| Formula | Space group | Method | Computed energy band gap [eV] |
|---|---|---|---|
| monoclinic NiBi2O4 | #14 | HSE06 | 3.11 |
| trigonal Mg2SrBr6 | #162 | HSE06 | 5.40 |
| trigonal HfAg2TeO6 | #163 | HSE06 | 2.51 |
| NiRh2O4 | Imma | r²SCAN+U | 1.12 |